Calculated properties

| Crystal | Case | Functional | Remark | 0 K thermochemical limit for the reaction [eV] |
|---|---|---|---|---|
| gas-phase dissociative electron attachment e⁻ + WF5(OSiMe3) → WF4(OSiMe3) + F⁻ | - | ωB97M-V//ωB97X-D3(BJ) | not checked against measurements | 1.55 |
| the gas-phase dissociative electron attachment e⁻ + SiH2(SH) → SiH(SH)⁻ + H | - | B2GP-PLYP-D3(BJ)//ωB97X-D3(BJ) | not checked against measurements | 1.51 |
| the gas-phase dissociative ionization e⁻ + InMe(iBu) → InMe⁺ + iBu + 2 e⁻ | - | PBE0-D3(BJ)//ωB97X-D3(BJ) | not checked against measurements | 8.26 |
| the gas-phase ion-pair formation e⁻ + ScCl2Br → ScCl2⁺ + Br⁻ + e⁻ | - | B2GP-PLYP-D3(BJ)//ωB97X-D3(BJ) | not checked against measurements | 8.45 |
| gas-phase ion-pair dissociation e⁻ + S(O)H2 → H2S⁺ + O⁻ + e⁻ | - | ωB97M-V//ωB97X-D3(BJ) | not checked against measurements | 11.65 |
| dissociative electron ionization of gaseous InH3(PH3) to InH3⁺ (as an ion–neutral complex), PH3 and 2 electrons | - | PBE0-D3(BJ)//ωB97X-D3(BJ) | not checked against measurements | 9.90 |
| gas-phase dissociative electron attachment e⁻ + GeMe(NMe2) → Ge(NMe2) + CH3⁻ | - | PBE0-D3(BJ)//ωB97X-D3(BJ) | not checked against measurements | 2.72 |
| gas-phase DEA reaction SeOBr + e⁻ → SeO + Br⁻ | - | PBE0-D3(BJ)//ωB97X-D3(BJ) | not checked against measurements | -1.35 |
| appearance of O⁺ from gaseous PtOBr2 under electron impact (co-products: PtBr2 + 2 e⁻) | - | r2SCAN-D4//ωB97X-D3(BJ) | not checked against measurements; a ground state's spin is unsure | 16.67 |
| gas-phase ion-pair formation e⁻ + Zn(SMe)2 → Zn(SMe)⁺ + SMe⁻ + e⁻ | - | r2SCAN-D4//ωB97X-D3(BJ) | not checked against measurements | 9.42 |
| gas-phase EI fragmentation SiH3Br + e⁻ → [SiH2Br]⁺ + H + 2e⁻ | - | CCSD(T)//ωB97X-D3(BJ) | not checked against measurements | 11.63 |
| gas-phase dissociative electron attachment e⁻ + InMe(NH3) → InMe⁻ + NH3 | - | B2GP-PLYP-D3(BJ)//ωB97X-D3(BJ) | not checked against measurements | 0.21 |
| gas-phase ion-pair formation e⁻ + W(OMe)4 → W(OMe)3⁺ + OCH3⁻ + e⁻ | - | B2GP-PLYP-D3(BJ)//ωB97X-D3(BJ) | not checked against measurements | 7.99 |
| gas-phase DEA reaction WO2F + e⁻ → WOF + O⁻ | - | ωB97M-V//ωB97X-D3(BJ) | not checked against measurements | 5.56 |
| dissociative (e, 2e) ionization of an isolated (TaCl5)2 cluster into TaCl5⁺ and TaCl5 | - | r2SCAN-D4//ωB97X-D3(BJ) | not checked against measurements | 10.69 |
| the gas-phase dissociative ionization e⁻ + HfFCl → HfF + Cl⁺ + 2 e⁻ | - | B2GP-PLYP-D3(BJ)//ωB97X-D3(BJ) | not checked against measurements | 17.94 |
| gas-phase dissociative ionization e⁻ + AlF3(NHMe2) → AlF2(NHMe2)⁺ + F + 2 e⁻ | - | CCSD(T)//ωB97X-D3(BJ) | not checked against measurements | 13.22 |
| the gas-phase dissociative ionization e⁻ + Ge(SiMe3)Cl3 → GeCl3 + SiMe3⁺ + 2 e⁻ | - | ωB97M-V//ωB97X-D3(BJ) | not checked against measurements | 9.50 |
| gas-phase dissociative electron attachment e⁻ + PH2(NEt2) → PH(NEt2) + H⁻ | - | B2GP-PLYP-D3(BJ)//ωB97X-D3(BJ) | not checked against measurements | 2.49 |
| gas-phase dissociative electron attachment e⁻ + In(NMe2)3 → In(NMe2)2 + NMe2⁻ | - | PBE0-D3(BJ)//ωB97X-D3(BJ) | not checked against measurements | 1.74 |
| gas-phase dissociative ionization e⁻ + Nb(NtBu)H2 → Nb(NtBu)H + H⁺ + 2 e⁻ | - | PBE0-D3(BJ)//ωB97X-D3(BJ) | not checked against measurements | 16.47 |
| gas-phase dipolar dissociation e⁻ + Mo(CO)5(PH3) → Mo(CO)5⁻ + PH3⁺ + e⁻ | - | ωB97M-V//ωB97X-D3(BJ) | not checked against measurements | 9.44 |
| gas-phase dissociative electron attachment e⁻ + TaCl3(OMe) → TaCl3 + OCH3⁻ | - | B2GP-PLYP-D3(BJ)//ωB97X-D3(BJ) | not checked against measurements; a ground state's spin is unsure | 3.13 |
| gas-phase ion-pair formation e⁻ + SnF(dmamp) → SnF⁻ + dmamp⁺ (rearranged) + e⁻ | dmamp: 1-dimethylamino-2-methyl-2-propoxo | ωB97M-V//ωB97X-D3(BJ) | not checked against measurements | 7.93 |